1. Ni1 Rh2 Si3 Y2 (Amm2, No. 38): DFT-r2SCAN resistivity × MFP, worst axis 19.8 ×10⁻¹⁶ Ω m²